Calculated properties

Crystal	Method	Work of separation (WoS) [J/m²]	Minimum interfacial distance [angstrom]	Φ(NdSe) − Φ(MnPd) [eV]
MnPd(001) with a NdSe(100) overlayer	r2SCAN+rVV10	2.23	3.00	-1.67